LDA gives Ga_{In}^{×} in Mg2In3GaO8 in R-3m (56-atom cell, μ_i = μ_i(pure element)) (remark: doubtful: it includes the strain energy of another functional's geometry) a defect formation energy of -0.87 eV.
PBEsol predicts that V_{Ba}^{×} in BaMgGe in P2_13 (24-atom cell, μ_i = μ_i(pure element)) has a defect formation energy of 3.35 eV.
PET-OMat-S (machine-learned potential) predicts that H_{i}^{×} in Zr3TiN4 in Cmmm (32-atom cell, μ_i = μ_i(pure element)) has a defect formation energy of 1.38 eV.
r2SCAN gives V_{Cl}^{×} in Rb2AuCl in R-3m (28-atom cell, μ_i = μ_i(pure element)) a defect formation energy of 4.55 eV.